- otherwise Cl-saturated Si(001)(2×1), reaction SiHCl(g) → SiHCl* (addition to dangling bonds; the Si atom bridges the two sites) at the two atoms of one dimer (bare Ge and bare Ge), 2.36 nm² surface cell: ωB97M-V//r2SCAN+rVV10 (remark: not checked against measurements) energy change on going from the separated reactants to the product -2.68 eV
- SiH2CH3* → CH3* + SiH2* on Ni-terminated δ-Ni2Si(100) (b < a < c): optB88-vdW//rev-vdW-DF2 (remark: not checked against measurements) ΔE of reaction with adsorbates at infinite separation 0.80 eV